When a neutral strontium-site vacancy (VSr) (site 1 of 2) in Sr3TiAl2O9 (P-3m1) (45-site supercell, all Δμ = 0 relative to the elemental phases) is calculated with DFT-r2SCAN, the defect formation enthalpy ΔHf is 10.28 eV.

When a neutral ruthenium-site vacancy (VRu) (next to 8 Al) in RuCoAl2 (Pmm2) (24-site supercell, all Δμ = 0 relative to the elemental phases) is calculated with MS-PBEl (remark: doubtful: it includes the strain energy of another functional's geometry), the defect formation enthalpy ΔHf is 1.74 eV.